a-HfO₂ with a surface OH coverage of 6.7 per nm², reaction HfCl4 → HfCl3* + Cl* at a full inhibitor layer of 1-hexyne (bound by BuCCH + OH* → C6H9* + H2O; 5.0 per nm²), less one molecule per cell,, 1.19 nm² cell, gas at 10 Pa / transition-state theory on r2SCAN+rVV10 (remark: not checked against measurements; from a constrained structure, not a true saddle; one patch of a glass that a learned potential made; the product can fall back, so it assumes a further step that takes 1 s; the top may be a constrained point on the way into the layer; with estimated vibrations) / log10 of net reaction events per site per second at 150 °C, disregarding competing reactions: 0.7 / log10 of net reaction events per site per second at 250 °C, disregarding competing reactions: 0.0 / log10 of net reaction events per site per second at 350 °C, disregarding competing reactions: -2.0